Computed values

TiHf₂Mg₃N₆ (C2/m), (100) surface plane, 13.2 Å thick film; DFT-HSE06; γ_surf 1.15 J m-2
Mg2Pd3Sn2 (R3m), (11-20) surface, 4.5 Å film; optPBE-vdW (remark: doubtful: it includes the strain energy of another functional's geometry); γ_surf 0.94 J m-2
Bi₂SnHg (Fm3̄m), (110) surface plane, 13.5 Å thick film; DFT-r2SCAN; γ_surf 0.15 J m-2
MoNb₂Zr (P4/mmm), (110) surface plane, 6.8 Å thick film; HSE03 (remark: doubtful: it includes the strain energy of another functional's geometry); γ_surf 2.17 J m-2
Ag₂TeI₄ (I4/m), (100) surface plane, 4.0 Å thick film; WC (remark: doubtful: it includes the strain energy of another functional's geometry); γ_surf 0.23 J m-2
Ir₃Ru (R3̄m), (101̄0) surface plane, 7.8 Å thick film; SevenNet-0 (machine-learned potential); γ_surf 2.68 J m-2
NaCaCoH6 (F-43m), (110) surface, 9.8 Å film; DFT-PBEsol; γ_surf 0.61 J m-2
AgYSrSTe₂ (Cmcm), (010) surface plane, 14.3 Å thick film; DFT-r2SCAN; γ_surf 0.57 J m-2
GaIrGe₂ (Cmcm), (110) surface plane, 3.6 Å thick film; MACE-MPA-0 (machine-learned potential); γ_surf 0.81 J m-2
BaAgZn2 (R-3m), (11-20) surface, 6.7 Å film; r2SCAN+SOC; γ_surf 0.70 J m-2
Sc6IrAg5 (Cmmm), (010) surface, 21.4 Å film; HISS (remark: doubtful: it includes the strain energy of another functional's geometry); γ_surf 1.20 J m-2
Ca₃Sr₂Ba₄ (C2/m), (010) surface plane, 9.3 Å thick film; HISS (remark: doubtful: it includes the strain energy of another functional's geometry); γ_surf 0.34 J m-2